Computed values

GaPt₂Si [P2₁/m, monoclinic], neutral Ga self-interstitial (Gaᵢ), calculated in a cell of 32 atoms | AM05 | DOS within ~0.4 eV of EF: 0.222 states/eV per atom
BiIn₂Ni₃ [P-6m2, hexagonal] | N12 | DOS within ~0.4 eV of EF: 0.504 states/eV per atom